Crystal; Symmetry; System; Theory; Remark; Formation energy [eV]
La6In2NO; Fm-3m; neutral O vacancy, 40-atom cell, from the pure elements; DFT-HSE06; doubtful: it includes the strain energy of another functional's geometry; 6.77
Ir5RhAl6; Cmmm; neutral N interstitial, 36-atom cell, from the pure elements; MS-B86bl; doubtful: it includes the strain energy of another functional's geometry; 4.04
monoclinic ordered TaWSe3.5Te0.5; No. 6; neutral antisite tellurium on the tantalum sublattice (next to 6 Se), 24-atom cell, chemical potentials of the pure elements; PET-OMAD-S (machine-learned potential); doubtful: it includes the strain energy of another functional's geometry; 4.72
trigonal intermetallic Sc3Pt2Ag3; No. 157; neutral antisite silver on the platinum sublattice, 24-atom cell, chemical potentials of the pure elements; DFT-r2SCAN; -; 2.10
monoclinic ordered Ga0.375Al0.625As; No. 6; neutral vacancy on the aluminum sublattice (site 3 of 5), 32-atom cell, chemical potentials of the pure elements; DFT-PBEsol; doubtful; 3.80
tetragonal barium magnesium germanide BaMg4Ge3; No. 123; neutral interstitial germanium, 32-atom cell, chemical potentials of the pure elements; BEEF-vdW; doubtful: it includes the strain energy of another functional's geometry; 1.15
orthorhombic Ga5AlAs2Sb4; No. 25; neutral antisite arsenic on the gallium sublattice (site 1 of 5), 24-atom cell, chemical potentials of the pure elements; GAM; -; 1.43
tetragonal intermetallic BaCaGa; No. 129; neutral interstitial calcium, 24-atom cell, chemical potentials of the pure elements; DFT-PBEsol; -; 0.28